We ran GGA-PBEsol on GaAl2P3 (C222, no. 21) (remark: doubtful) and found that its electron band mass is 0.34 m₀. When manganotapiolite (MnTa2O6) is calculated with GGA-PBE, the electron band mass is 1.40 m₀. We ran r²SCAN on In2Ga3AlAs6 (P1, no. 1) (+2.4% (001) biaxial strain) and found that its electron band mass is 0.04 m₀. When GeBiSbTe4 (R-3m) is calculated with rVV10, the electron band mass is 0.13 m₀.